Task: estimate the DFT (r2SCAN) result for TiNi6Ga (space group P4/mmm).
Answer: reflectivity (450 nm) 61 %, reflectivity (550 nm) 64 %, reflectivity (633 nm) 71 % and reflectivity (650 nm) 72 %

Q: What does r²SCAN shifted to the HSE06 gap give for Cs2Hg(NO3)2 (space group C2/m)?
A: The energy at which direct absorption first reaches 1 per micrometre is 4.49 eV, the calculated absorption onset relative to the band gap is 0.29 eV, the energy at which direct absorption first reaches 10 per micrometre is 4.53 eV, the direct-transition absorption coefficient α(589 nm) is 0.00 per μm and the ideal solar cell efficiency for a 0.5 μm thick absorber with direct absorption only is 0.0 %.

Task: estimate the r²SCAN+U result for BaCaTiF7 (space group P21/c).
Answer: absolute value of the nuclear quadrupole coupling constant of calcium 1.97 MHz, highest NQR transition frequency for Ca 0.414 MHz, zz component of the Ti electric-field-gradient tensor in its principal axis system 5.92 ×10²¹ V/m², η_Q(Ti) 0.35, absolute value of the nuclear quadrupole coupling constant of titanium 35.3 MHz and highest NQR transition frequency for Ti 7.48 MHz

Q: What does DFT (r2SCAN) give for ZnAl3 (space group Pm-3m)?
A: The σ_abs/V for a small spherical nanoparticle in water at λ = 400–700 nm is 3.6 μm²/μm³ and the σ_abs/V for a small spherical nanoparticle in water at λ = 700–1350 nm is 1.1 μm²/μm³.

Task: estimate the r²SCAN+U result for BaCaFe4O7 (space group Cc).
Answer: elastic constant C46 -5.5 GPa

Task: estimate the DFT (r2SCAN) result for NaLiMnSe3 (space group P21/m).
Answer: V/N 21 Å³ per atom

Task: estimate the DFT (r2SCAN) result for TiPd8Sn2 (space group C2/m).
Answer: average Bader volume per Ti atom 9.8 Å3, average Bader volume per Pd atom 16.8 Å3 and average Bader volume per Sn atom 15.8 Å3

Task: estimate the DFT (r2SCAN) result for LaPtAl3 (space group Pnma).
Answer: nearest-neighbour Pt–Al distance 2.44 Å and nearest-neighbour La–Al distance 3.16 Å

Task: estimate the DFT (r2SCAN) result for BaPtAu3 (space group P63/mmc).
Answer: average interband dielectric loss factor ε″ over the 800–2500 nm band 14

Task: estimate the DFT (r2SCAN) result for Mg4Pd5Cu (space group P4/mmm).
Answer: average Bader volume per Mg atom 5.4 Å3, average Bader volume per Pd atom 23.5 Å3 and average Bader volume per Cu atom 12.2 Å3

Task: estimate the DFT (r2SCAN) result for LuNiSi2 (space group Cmcm).
Answer: ⟨q_Bader⟩(Lu) 1.67 e, ⟨q_Bader⟩(Ni) -1.10 e and ⟨q_Bader⟩(Si) -0.28 e

Q: What does r²SCAN+rVV10 give for Ba2Y3Se6 (space group C2/m)?
A: The energy width ΔE of the hyperbolic window is 0.01 eV and the average interband dielectric loss factor ε″ over the 800–2500 nm band is 0.17.

Task: estimate the DFT (r2SCAN) result for Sr3Be2O5 (space group P21/c).
Answer: elastic constant C11 102 GPa, elastic constant C12 40.6 GPa, elastic constant C13 61.0 GPa, elastic constant C22 208 GPa, elastic constant C23 56.1 GPa and elastic constant C33 148 GPa

Task: estimate the DFT (r2SCAN) result for TmCuSi (space group P63/mmc).
Answer: ⟨q_Bader⟩(Tm) 1.66 e, ⟨q_Bader⟩(Cu) -0.63 e and ⟨q_Bader⟩(Si) -1.03 e

Q: What does DFT (r2SCAN) give for Co4PdAl5 (space group P4/mmm)?
A: The zz component of the Pd electric-field-gradient tensor in its principal axis system is 1.99 ×10²¹ V/m², the η_Q(Pd) is 0.43, the absolute value of the nuclear quadrupole coupling constant of palladium is 31.7 MHz and the highest NQR transition frequency for Pd is 9.20 MHz.

Task: estimate the r²SCAN+rVV10 result for C10H8CdN2O2S2 (space group P21/c).
Answer: electron DOS mass m_de 6.8 m_e, conduction band effective density of states N_c at room temperature 4.5e+20 per cm³, energy difference between the first and second conduction bands 0.00 eV, effective mass of holes 4.7 m_e, valence band DOS mass 6.9 m_e and valence band effective density of states N_v at room temperature 4.5e+20 per cm³